{"formula": "Zn2SnO3(CO3)", "sg": "P-1", "xc": "r²SCAN+rVV10", "ΔHf [eV atom⁻¹]": -1.65}